Computed values

[HSE06] SrMg₅In₆, thin (010)-oriented layer, about 7 Å thick ({110} on the underlying tetragonal axes), with Sn for the outermost In: calculated bandgap energy = 0.00 eV
[EV93] La₂AgCu₃As₄ (space group P-4m2, #115): electronic density of states near the Fermi level (within about 0.4 eV) = 0.219 states/eV per atom
[PBEsol] Sc₃InAl₄N₈ (space group Cm, #8), substitutional Ge impurity at the Al site (site 4 of 4), 1 in 8: substitution energy = 3.68 eV
[r2SCAN] Ca₃Ag₂Al₉ (space group C2/m, #12): electronic density of states near the Fermi level (within about 0.4 eV) = 0.237 states/eV per atom
[PBEsol] BaSr (space group P6₃/mmc, #194), neutral Sr on the Ba site, 36-atom cell: electronic density of states near the Fermi level (within about 0.4 eV) = 1.512 states/eV per atom
[MS-PBEl] (100)-oriented YIrSi₃ surface (space group I4mm, #107), 8.3 Å film: E_vac − EF = 4.16 eV
[r2SCAN+rVV10] (10-10)-oriented Co₅Ni surface (space group P-62m, #189), 14.8 Å film: electronic density of states near the Fermi level (within about 0.2 eV) = 0.786 states/eV per atom, spin polarization P close to the Fermi level = -65.68 %, largest local spin magnetic moment μ_spin = 2.119 μB
[N12-SX] CaNi₄O₈ (space group R-3m, #166), substitutional P impurity at the O site (site 2 of 2), 12.5% P: net μ_spin per cell = 1 μB
[r2SCAN0] CaMgSn₂O₆ (space group R3, #146) (remark: doubtful: it includes the strain energy of another functional's geometry): CaSnO₃–MgSnO₃ mixing energy (R-3 endmembers as reference) = 16.90 meV/atom
[HSE06] TiB (space group Pnma), (110) surface, 8.1 Å film (remark: doubtful: it includes the strain energy of another functional's geometry): E_surf = 3.43 J/m2
[PBEsol] gahnite (ZnAl₂O₄), substitutional Ga impurity at the Al site, 1 in 16: calculated largest spacing between adjacent energy levels near the Fermi level = 3.865 eV, calculated HOMO-LUMO gap = 3.865 eV
[LDA] HfCo₅ (space group F-43m, #216): electronic density of states near the Fermi level (within about 0.4 eV) = 1.517 states/eV per atom, spin polarization P close to the Fermi level = -64.27 %, largest local spin magnetic moment μ_spin = 1.602 μB
[PET-MAD-S 1.6 (machine-learned potential)] Ra2TeF2 (space group I4/mmm): heat of formation = -3.19 eV atom⁻¹
[r2SCAN] U₃Pd₂PtIn₃ (space group P-6, #174): volume per atom = 22.4 Å³/atom
[r2SCAN] Pt2In3 (space group P-3m1), Fe substituting for In (6-fold site), 1 in 18: electronic density of states near the Fermi level (within about 0.4 eV) = 0.266 states/eV per atom, spin polarization P close to the Fermi level = -13.85 %, net μ_spin per cell = 3.695 μB, largest local spin magnetic moment μ_spin = 3.447 μB
[PBEsol] WRuNi₂ (space group I-4m2, #119), substitutional Au impurity at the Ru site, 1 in 8: substitution energy = 0.40 eV
[HSE06] PtNiF₂ (space group R-3m, #166): largest local spin magnetic moment μ_spin = 1.758 μB
[LDA] HfSnGe2O8 (space group Cmmm), (010) surface, 9.9 Å film (remark: doubtful: it includes the strain energy of another functional's geometry): E_surf = 1.53 J/m2
[HISS] Ba5Sr4Mg (space group P4/mmm), (110) surface, 9.2 Å film: calculated bandgap energy = 0.00 eV
[MACE-MPA-0 (machine-learned potential)] Sc₄AsSe₄ (space group I4/m, #87): Hill-averaged shear modulus GH = 42.63 GPa, isotropic Young's modulus in the Voigt–Reuss–Hill (VRH) scheme = 101.0 GPa, elastic constant C11 = 117.4 GPa, elastic constant C12 = 18.17 GPa, elastic constant C13 = 15.71 GPa, elastic constant C33 = 148.9 GPa
[HSE12s+SOC] LaPtPdIn (space group R3m): calculated bandgap energy = 0.00 eV
[PET-OMAD-S+D3(BJ) (machine-learned potential)] Ga3Al3P5As (space group P2), Sn substituting for Al (next to 1 As and 3 P), 1 in 6: substitution energy = 1.00 eV
[vdW-DF-C09] (11-20)-oriented Ir₂RhCo₃ surface (space group P3m1, #156), 3.9 Å film (remark: doubtful: it includes the strain energy of another functional's geometry): E_surf = 3.32 J/m2
[HSE06] A15 Nb3Sn (space group Pm-3n), Be substituting for Sn, 1 in 8: electronic density of states near the Fermi level (within about 0.4 eV) = 0.880 states/eV per atom
[HSE06] (100)-oriented HfAu₅ surface (space group C2/m, #12), 8.8 Å film: E_vac − EF = 4.86 eV
[HSE06] Sc6As2S (space group C2/m), (010) surface, 3.7 Å film (remark: doubtful: it includes the strain energy of another functional's geometry): E_surf = 1.32 J/m2
[r2SCAN] Ta₄Rh₃ (space group P6/mmm, #191), neutral N interstitial defect, 28-atom cell: maximum atomic displacement in the host lattice = 0.173 Å
[PBEsol] NaRhS2 (space group P-3m1): heat of formation = -0.83 eV atom⁻¹
[PBEsol] (100)-oriented La₂Cr₂CSi₂ surface (space group I4/mmm, #139), 7.9 Å film: calculated bandgap energy = 0.00 eV
[HSE06] (110)-oriented Ti₂PdCu₂ surface (space group P4/nmm, #129), 4.5 Å film: electronic density of states near the Fermi level (within about 0.2 eV) = 0.562 states/eV per atom
[r2SCAN+SOC] La₂Rh₄CuSn₃ (space group P-4m2, #115), neutral Sn monovacancy (4-fold site), 30-atom cell, from the pure elements (remark: doubtful: it includes the strain energy of another functional's geometry): formation enthalpy = 2.14 eV
[PBEsol+DMFT] CrPd5P (space group P4/mmm), As substituting for P, 1 in 4: largest long-lived d-shell local moment in the paramagnetic state = 4.220 μB, largest instantaneous d-electron local moment = 4.329 μB